HfZrSeS5 (Pm) / HSE06+D3(BJ) / calculated smallest direct gap 1.909 eV